Computed values

a-InGaZnO4 (cooling rate 270 K/ps), O atom (bonded to 2 In and 1 Ga; 2.79 Å from the defect) at interstitial H (charge -1; as a hydroxyl; nearest metals Zn at 2.6 Å, Zn at 2.7 Å, Zn at 2.8 Å, In at 2.9 Å and In at 3.3 Å) by DFT (r2SCAN) (remark: not checked against measurements; a learned potential made the glass; metals trap two of the electrons, and in HSE06 such forms are almost never as stable as charge +1; includes a lasting rearrangement of the glass; without the cell's charged background, about 0.2 eV higher per unit of positive charge; with the core hole its sign may differ) -> initial-state chemical shift of the O 1s binding energy from its mean in the defect-free film 0.06 eV, initial-state oxygen 1s core-electron binding energy minus that of the same atom without the defect -0.16 eV